We ran PBE+D3 on a neutral Al monovacancy (site 3 of 5) in trigonal GaAl5P6 (P3m1, #156) (periodic cell with 36 atoms) (remark: doubtful) and found that its net μ_spin per cell is 1.022 μB.

We ran DFT-PBE on N replacing O (site 2 of 4) in hexagonal Ag2InGaO4 (P-6m2, #187) (with 12.5% nitrogen) and found that its net μ_spin per cell is 0.949 μB and its maximum site-projected spin moment is 0.505 μB.

When Co substituting for Ag (site 3 of 5) in Ag8SnSe6 (Pmn21) (1 in 16) is calculated with r2SCAN+rVV10 (remark: doubtful: the moment doesn't fit the electron count, so bands are partly filled on this k-mesh), the net μ_spin per cell is 2.111 μB and the maximum site-projected spin moment is 1.914 μB.

We ran DFT-PBE on C replacing N in tetragonal InYAl2N4 (P-42m, #111) (with 25% carbon) and found that its net μ_spin per cell is 1 μB and its maximum site-projected spin moment is 0.451 μB.

When a neutral Sb monovacancy (next to 1 Al and 3 Ga) in monoclinic In2GaAl2Sb5 (Cm, #8) (periodic cell with 30 atoms) is calculated with DFT (LDA) (remark: doubtful), the net μ_spin per cell is 0.000 μB and the maximum site-projected spin moment is 0.000 μB.

We ran r2SCAN+rVV10 on Cd substituting for Ga (next to 1 Ga and 3 S) in Ga2SeS (R3m) (25% Cd) (remark: doubtful) and found that its net μ_spin per cell is 0.267 μB and its maximum site-projected spin moment is 0.091 μB.

When a neutral Ge monovacancy in orthorhombic SnGeO4 (Pmn21, #31) (periodic cell with 24 atoms) is calculated with DFT-PBEsol, the net μ_spin per cell is 3.999 μB and the maximum site-projected spin moment is 0.440 μB.

When Sn substituting for As (site 1 of 3) in Ga4PAs3 (R3m) (1 in 12) is calculated with DFT-PBE (remark: doubtful), the net μ_spin per cell is 0.490 μB and the maximum site-projected spin moment is 0.071 μB.

We ran DFT-r2SCAN on a neutral N monovacancy in rhombohedral Al2NP (R3m, #160) (periodic cell with 28 atoms) (remark: doubtful: the moment doesn't fit the electron count, so bands are partly filled on this k-mesh) and found that its net μ_spin per cell is 1.444 μB and its maximum site-projected spin moment is 0.068 μB.

When Mg substituting for Si (site 1 of 7) in GeSi7 (R3m) (1 in 28) is calculated with DFT-PBEsol (remark: doubtful), the net μ_spin per cell is 0.124 μB and the maximum site-projected spin moment is 0.011 μB.

When a neutral N monovacancy in tetragonal rhenium nitride tetrachloride (I4, #79) (periodic cell with 24 atoms) is calculated with rev-vdW-DF2 (remark: doubtful), the net μ_spin per cell is 2.989 μB.

When a neutral As interstitial in monoclinic GaAl4P3As2 (Cm, #8) (periodic cell with 30 atoms) is calculated with DFT-PBE (remark: doubtful: the moment doesn't fit the electron count, so bands are partly filled on this k-mesh), the net μ_spin per cell is 0.666 μB and the maximum site-projected spin moment is 0.115 μB.